Simulation summary

| crystal | symmetry | functional | result | experiment |
|---|---|---|---|---|
| C16H19ClFN | P-1, no. 2 | r²SCAN+rVV10 | field gradient Vzz (N) -3.23 ×10²¹ V/m²; field gradient's asymmetry (N) 0.10; quadrupole coupling size (N) 1.60 MHz; highest NQR line (N) 1.24 MHz; field gradient Vzz (Cl) 2.94 ×10²¹ V/m²; field gradient's asymmetry (Cl) 0.21 | - |
| GaCu3Mg2 | P6_3/mmc, no. 194 | DFT (r2SCAN) | shear modulus 60.1 GPa; Young's modulus 150 GPa; Poisson ratio 0.25; density 5.90 g/cm³; hydrostatic bulk modulus 100 GPa; universal anisotropy index 0.04 | - |
| ludlamite (Fe3(PO4)2·4H2O) | - | r²SCAN+U | Neel temperature 11 K; mean field temperature 20 K; Curie Weiss temperature -6.0 K; magnon bandwidth 4.3 meV; fastest magnon speed 0.77 km/s | Néel temperature = 15 K (approximate) |
| Cu10ZrLa | Pmmm, no. 47 | DFT (r2SCAN) | interband ε2 (0.5 eV) 97; interband ε2 (0.75 eV) 64; interband ε2 (1 eV) 40; interband ε2 (1.25 eV) 27; interband ε2 (1.5 eV) 17; interband ε2 (2 eV) 13 | - |